Calculated properties

With HISS, we obtain for PdCuNiSn2 (No. 156) a K_0 of 123 GPa.
Calculations on Th4N4BrCl3 (I4mm) with r2SCAN yield a static ε_r of 22.7.
Calculations on BaPbCu4O6 (No. 12) with HSE06 (remark: doubtful: the cell and its end members may not have kept one structure) yield a BaCu2O3–PbCu2O3 mixing energy (Cmmm endmembers as reference) of 0.235 meV/atom.
Calculations on CuInSn (No. 129) with BEEF-vdW yield an electronic density of states near the Fermi level (within about 0.2 eV) of 0.402 states/eV per atom.
Calculations on Ru4NiPdAl4 (Amm2) with HISS yield an electronic density of states near the Fermi level (within about 0.4 eV) of 0.586 states/eV per atom.
With PET-OMat-S+D3(BJ) (machine-learned potential), we obtain for CaCd2ZnTe4 (R3m) (remark: without LO-TO splitting) a highest optical phonon frequency at Γ of 232 cm⁻¹.
When unstrained MnNi3 (Cu3Au type, ordered, Pm-3m) is measured, the ordered moment is 3.18 μB (for Mn, 298 K, neutron diffraction). Calculations on L12 MnNi3 (Pm-3m) (-2% uniaxial strain along [001]) with HSE06 yield an electronic density of states near the Fermi level (within about 0.2 eV) of 0.310 states/eV per atom, a spin polarisation near the Fermi level of -22.63 %, a highest spin moment of any atom of 3.943 μB, a strain-induced change in total energy of 1.202 meV/atom and a stress along the uniaxial loading direction (positive for tension) of -1.790 GPa.
Calculations on Cs4Cu4Te3Se (Cm) with r2SCAN yield a highest phonon frequency at q = 0 for the cell used in the calculation of 305.0 cm⁻¹ and a CsCuSe–CsCuTe mixing energy (Cmcm endmembers as reference) of 3.683 meV/atom.
Calculations on Zn4Se3Te (P3m1) with PET-MAD-S 1.6 (machine-learned potential) yield a volume per atom of 24.2 Å3/atom.
With PET-OMAD-S (machine-learned potential), we obtain for NbAgGa2 (No. 123) a ΔE_f of -0.21 eV atom⁻¹.
Calculations on GeSiO4 (No. 82) (on the lattice of SnSiO4) with HSE12 yield a computed E_gap of 6.75 eV.
Calculations on Si2Se3 (No. 166) with vdW-DF-cx yield an electronic density of states near the Fermi level (within about 0.2 eV) of 0.322 states/eV per atom.